When ZnSiS3 in R-3 is calculated with r²SCAN+D3(BJ) (remark: without LO-TO splitting), the top zone-centre optical mode is 483 cm^-1.